Crystal & Space group & Case & Method & Result \\
\hline
PdIn & C2/m & Hg$_\text{In}$ defect (next to 5 In and 6 Pd), 1 in 15 & HISS & electronic DOS in a window of about ±0.4 eV centered on the Fermi energy 0.295 states/eV per atom \\
Nb$_5$Al$_3$ & I4/mcm & - & OFR2 & electronic DOS in a window of about ±0.4 eV centered on the Fermi energy 0.739 states/eV per atom \\
Ba$_2$AuSn$_3$ & Fmmm & Pd$_\text{Au}$ defect, 1 in 4 & HSE & electronic DOS in a window of about ±0.4 eV centered on the Fermi energy 0.316 states/eV per atom \\
AgCu2 & I4/mmm & neutral Ag vacancy, 27-atom cell & LDA & electronic DOS in a window of about ±0.4 eV centered on the Fermi energy 0.290 states/eV per atom \\
Ni$_6$ZnGa$_8$ & R-3 & - & LDA & electronic DOS in a window of about ±0.4 eV centered on the Fermi energy 0.319 states/eV per atom \\
SnSi$_7$C$_2$Ge$_6$ & Imm2 & - & BEEF-vdW & electronic DOS in a window of about ±0.4 eV centered on the Fermi energy 0.182 states/eV per atom \\
Ag$_6$InSb & P4/mmm & - & r²SCAN & electronic DOS in a window of about ±0.4 eV centered on the Fermi energy 0.259 states/eV per atom \\
Zr2TiMoC4 & C2/m & neutral C vacancy (next to 1 Mo, 2 Ti and 3 Zr), 32-atom cell & r²SCAN & electronic DOS in a window of about ±0.4 eV centered on the Fermi energy 0.291 states/eV per atom \\
Hf$_3$SiC & Cmcm & - & vdW-DF3-opt2 & electronic DOS in a window of about ±0.4 eV centered on the Fermi energy 0.540 states/eV per atom \\
HfSeTe & Pm & - & r2SCAN+D3(BJ) & electronic DOS in a window of about ±0.4 eV centered on the Fermi energy 0.125 states/eV per atom \\
Mg$_7$Pt$_2$Au$_2$ & Imm2 & - & HSE12 & electronic DOS in a window of about ±0.4 eV centered on the Fermi energy 0.258 states/eV per atom \\
full-Heusler Co$_2$FeAl & - & Ag$_\text{Co}$ defect, 25% Ag & r²SCAN & electronic DOS in a window of about ±0.4 eV centered on the Fermi energy 0.391 states/eV per atom; spin polarization P close to the Fermi level -26.64 %; net spin magnetic moment per cell 10.64 μ_B; highest spin moment of any atom 3.119 μ_B \\